Simulation summary

Calculations on AlNi3La2Ge4 (space group P-4m2) with PBEsol yield an electronic density of states near the Fermi level (within about 0.4 eV) of 0.409 states/eV per atom, a VRH shear modulus G of 53.95 GPa, an aggregate Young's modulus Y (VRH) of 140.2 GPa, a C11 of 193.3 GPa, a C12 of 60.50 GPa and a C13 of 92.38 GPa.
With BEEF-vdW, we obtain for Sr on the Y site (SrY) in YB2C2 (space group I4/mcm) (1 of 8 replaced) (remark: doubtful) an energy of substitution of 0.85 eV.
Calculations on a neutral Ti monovacancy (VTi) in Ti2Ba2O5 (space group P4/mmm) (cell size N_atoms = 36) with optB88-vdW yield an electronic density of states near the Fermi level (within about 0.4 eV) of 0.335 states/eV per atom.
With r2SCAN+SOC, we obtain for Ag substituting for Pd in Pd2AuZn3 (space group P4/mmm) (25% Ag) an electronic density of states near the Fermi level (within about 0.4 eV) of 0.297 states/eV per atom.
Calculations on a (1 0 0)-oriented Sn2Pd2Y surface (space group P4/nmm) (film 8.8 angstroms in thickness) with r2SCAN+SOC yield a calculated bandgap energy of 0.00 eV.
With PET-OMat-S (machine-learned potential), we obtain for CuSr2Ge2 (space group C2/m) a lowest ω_opt(Γ) (< 0 if imaginary) of 59.57 cm-1.
With HSE06, we obtain for a neutral Zn-on-Ag antisite defect (ZnAg) (site 1 of 5) in GaZn3Ag12 (space group P4/mmm) (cell size N_atoms = 32) an electronic density of states near the Fermi level (within about 0.4 eV) of 0.268 states/eV per atom.
Calculations on a neutral Sc-on-Mg antisite defect (ScMg) (site 1 of 2) in HfSc4Mg3 (space group P4/mmm) (32 atoms per supercell, pure elements as reference) with PET-OMAD-S (machine-learned potential) yield a formation energy of 0.25 eV.
Calculations on a neutral Ta-on-Mo antisite defect (TaMo) in MoTa7 (space group R-3m) (supercell size: 32 atoms, chemical potential limit: Mo-rich) with r2SCAN yield a formation energy of 0.38 eV.
With r2SCAN, we obtain for Rh on the Pt site (RhPt) in L12 Pt3Ti (1 of 24 replaced) an electronic density of states near the Fermi level (within about 0.4 eV) of 0.549 states/eV per atom.
Calculations on a (0001)-oriented Ag3Te surface (space group P63/mmc) (film 9.5 angstroms in thickness) with HSE06 yield an E_vac − EF of 4.17 eV.
Calculations on AlZnZr2 (space group I4/mmm) with PBEsol yield a θD from the mean sound velocity of 339.2 K.
Calculations on a neutral O interstitial in In2Ga5PAs6 (space group R3m) (42-atom cell, from the pure elements) with r2SCAN yield a formation energy of -1.12 eV.
Calculations on P on the O site (PO) (5-fold site) in Ir3Ca5O12 (space group P-62m) (1 of 24 replaced) with MACE-MPA-0 (machine-learned potential) yield an energy of substitution of 5.19 eV.
With LDA, we obtain for the (110) surface of Sc2Ag2Al (space group Cmmm) (8.4 Å film) (remark: doubtful: it includes the strain energy of another functional's geometry) a surface energy σ of 1.69 J/m2.
Calculations on TaTi2Sb (space group P4/mmm) with PBEsol yield a C13 of 89.10 GPa, a C33 of 289.6 GPa, a C44 of 86.53 GPa, a Poisson's ratio (Voigt–Reuss–Hill average) of 0.271, a polycrystalline longitudinal sound velocity of 5.207 km/s and a transverse sound velocity vt of the polycrystalline aggregate of 2.919 km/s.
With MVS, we obtain for the (10-10) surface of UPt3 (space group P63/mmc) (9.8 Å film) an electronic density of states near the Fermi level (within about 0.2 eV) of 0.622 states/eV per atom, a DOS spin polarization near EF of 24.01 % and a highest spin magnetic moment among all atomic sites of 2.422 μB.
Calculations on a (0 0 1)-oriented Zn2Au5 surface (space group C2/c) (film 11.0 angstroms in thickness) with r2SCAN+D3(BJ)-ATM yield an E_vac − EF of 4.73 eV.
Calculations on a (100)-oriented slab of InPt4 (t_film ≈ 9 Å, surface ∥ parent {310}_cubic, outermost Pt → Ni) with optB86b-vdW yield an electronic density of states near the Fermi level (within about 0.2 eV) of 1.026 states/eV per atom, a DOS spin polarization near EF of -17.71 % and a highest spin magnetic moment among all atomic sites of 0.497 μB.
With r2SCAN+SOC, we obtain for Ir substituting for Pt (next to 6 Al and 3 Zr) in ZrPtAl (space group P-62c) (1 in 12) an electronic density of states near the Fermi level (within about 0.4 eV) of 0.480 states/eV per atom.
Calculations on PdTiHf5Sb (space group Pmm2) with HISS yield a calculated bandgap energy of 0.00 eV.
Calculations on a (0 0 1)-oriented perovskite IrSrO3 surface (space group Pnma) (film 11.0 angstroms in thickness) with HSE06 yield an electron affinity of 4.92 eV.
With PBEsol, we obtain for a (1 0 0)-oriented ordered In0.4Ga0.2Al0.4Sb surface (space group I-4m2) (film 8.9 angstroms in thickness) a surface energy σ of 0.53 J/m2.
With HSE06, we obtain for PtCoO3 (space group Cmmm) a magnetic moment of 0.40 μB/atom.
Calculations on Re on the Mo site (ReMo) in rhombohedral molybdenum diboride (1 of 8 replaced) with LDA yield an electronic density of states near the Fermi level (within about 0.4 eV) of 0.278 states/eV per atom.
Calculations on MnCu4Se4 (space group I-42m) with r2SCAN yield a magnetic moment of 0.36 μB/atom.
With HSE06, we obtain for a neutral Sb self-interstitial (Sb_i) in ordered InAs0.25Sb0.75 (space group Pm) (cell size N_atoms = 32) a calculated HOMO-LUMO energy gap ΔEHL of 0.000 eV.
Calculations on a (1 0 0)-oriented sodium tetrathiotantalate surface (space group I-42m) (film 9.2 angstroms in thickness) with PBEsol yield a surface energy σ of 0.40 J/m2.
With PET-MAD-S 1.6+D3(BJ) (machine-learned potential), we obtain for a neutral Ga monovacancy (VGa) (site 3 of 3) in Ga3In3SeTe5 (space group Cm) (36 atoms per supercell, pure elements as reference) a formation energy of 1.83 eV.
Calculations on a neutral O monovacancy (VO) (site 3 of 3) in CuLaO3 (space group P21/c) (40 atoms per supercell, pure elements as reference) with PBEsol+D3 (remark: doubtful: it includes the strain energy of another functional's geometry) yield a formation energy of 1.41 eV.
Calculations on a neutral Ga vacancy (site 3 of 3) in Ga6PAs5 (space group P31m) (36-atom cell) with HSE06 yield a calculated largest energy gap near the Fermi level of 0.818 eV, a total spin magnetic moment of the cell of 1 μB and a highest spin magnetic moment among all atomic sites of 0.120 μB.
With HSE06, we obtain for a (1 0 0)-oriented SnZrO4 surface (space group I-4m2) (film 5.9 angstroms in thickness) a surface energy σ of 0.97 J/m2.